Simulation summary

Task: estimate the RPBE//rev-vdW-DF2 result for AlI₃(ad) → AlI₂(ad) + I(ad) on Al/Ir-terminated IrAl(110) precovered with 3.9 × 10¹⁴ Al atoms/cm² (slab cell with a surface area of 1.02 nm²) (remark: it may split as it lands).
Answer: activation barrier from the adsorbed reactant 0.01 eV

Q: What does optB88-vdW//rev-vdW-DF2 give for the surface reaction HI(a) → H(a) + I(a) over Al-terminated Al₃Ti(110) precovered by I at 6.4 per nm² (slab cell with a surface area of 1.4 nm²) (remark: the same calculation in rev-vdW-DF2 missed its lab check on clean surfaces' barriers; the layer has a lower arrangement that the search missed)?
A: The activation barrier from the adsorbed reactant is 0.75 eV, the energy of the transition state relative to the gas-phase reactant is 0.41 eV and the energy of the transition state less that on the clean surface, both relative to the gas is 0.76 eV.